Simulation summary

## Ge2Si3 (C2/c), (001)-oriented surface, H-passivated thin film, t = 9.3 Å
LAK results
electron affinity (EA): 3.13 eV

## NiMn2O8, ultrathin sheet
HSE12 results
ionisation energy: 9.76 eV